monoclinic Al5P2As3 [C2, monoclinic] / GFN1-xTB (tight binding) (remark: without LO-TO splitting) / top zone-centre optical mode 406 cm⁻¹
hexagonal V4AuC2S [P-6m2, hexagonal] / MACE-MPA-0 (machine-learned potential) (remark: without LO-TO splitting) / top zone-centre optical mode 545 cm⁻¹